First-principles data

Compound	Space group	Method	Remark	Volume [Å³/atom]
BaCeFe2O6	P4/mmm	r2SCAN	doubtful	11.9